Calculations on a surface Mo atom (bonded to 2 O and 10 Mo, and to O of the adsorbate; 1.1 Å below the adsorbate-free surface's top heavy atom) beside reacted Si(OEt)4 (split into C6H15O3Si (on Mo and O) and C2H5O (on Mo)) on p(2×1)-O/Mo(110) (0.5 ML, threefold hollow) (coverage 0.89 per nm²) with r2SCAN on r2SCAN+rVV10 geometries (remark: other products may be lower) yield a ground-state partial charge on Mo from Bader analysis of 0.72 e and a final-state Bader charge of Mo, including the core-hole charge of 0.28 e.